Calculated properties

Within DFT-PBEsol, F in an interstitial site at an edge ⟨a⟩ dislocation on the basal plane of hexagonal Ru in P63/mmc, No. 194 (b = 1/3⟨11-20⟩, line direction ⟨1-100⟩, slip plane (0001), one defect per 9.3 Å of dislocation line) is found to have a nearest-neighbor distance of F in the bulk of 1.92 Å and a Löwdin atomic charge on F (bulk) of -0.33 e.
F interstitial at the (1/2)⟨110⟩ dislocation of 60° character in cubic Ir in Fm-3m, No. 225 (slip vector 1/2⟨110⟩ on (111), line sense along ⟨110⟩, one defect per 8.1 Å of dislocation length) was studied in DFT-PBEsol, where its nearest-neighbor distance of F in the bulk equals 1.99 Å and its Löwdin atomic charge on F (bulk) equals -0.38 e.
F substituting for C at the 30° C-core basal Shockley partial in hexagonal SiC in P63mc, No. 186 (4H polytype, Burgers vector 1/3⟨1-100⟩, line along ⟨11-20⟩, glide plane (0001), core structure: glide set, with its core atoms paired along the line, one defect per 12.3 Å of line) was studied in DFT-r2SCAN, where its distance between F and its closest neighboring atom at the core, charge +1 equals 1.82 Å, its net atomic charge of F at the dislocation core from Löwdin population analysis, charge state +1 equals -0.41 e, its distance from the dislocation core center to the most stable site, q = +1 equals 0.5 Å and its excess Voronoi volume, in the undecorated dislocation core, of the lowest-energy site for defect charge +1 equals -3.6 %.
Within DFT-r2SCAN, fluorine interstitial at an a-type edge dislocation threading along [0001] in hexagonal GaN in P63mc, No. 186 (Burgers vector 1/3⟨11-20⟩, line along [0001], glide plane (1-100), core structure: 5/7 ring, one defect per 10.4 Å of line) is found to have a shortest interatomic distance from F in the bulk crystal (charge state -1) of 1.97 Å and a Löwdin partial charge of F in the bulk for the -1 charge state of -0.44 e.
F interstitial at the (1/2)⟨110⟩ dislocation of 60° character in cubic Al in Fm-3m, No. 225 (slip vector 1/2⟨110⟩ on (111), line sense along ⟨110⟩, one defect per 8.5 Å of dislocation length) was studied in DFT-PBEsol, where its nearest-neighbor distance of F in the bulk equals 2.01 Å and its Löwdin atomic charge on F (bulk) equals -0.38 e.